{"compound": "aluminum nitride", "system": "N-on-Al antisite, charge +3, spin 1/2, about Cs symmetry, nucleus: Al with 4 N at 1.88 to 1.91 Å, 3.37 Å from the atom with the most spin", "method": "r2SCAN on HSE06 geometries", "quadrupole coupling constant CQ(²⁷Al) [MHz]": 2.20, "Voronoi spin population of the atom [electrons]": -0.001}
{"compound": "α-Al2O3", "space_group": "R-3c", "system": "Zn on Al's site, charge +1, spin 1, about C3 symmetry, nucleus: Al with 6 O at 1.84 to 1.96 Å, 1.9 Å from the atom with the most spin, mean of 3 alike", "method": "DD-PBE0 on HSE06 geometries", "remark": "the sign means little, as η is near 1", "quadrupole coupling constant CQ(²⁷Al) [MHz]": -2.69}